Calculated properties

NaCl-type CaTe
functional: r2SCANh
magnetization M: 0.0 Bohr magnetons per atom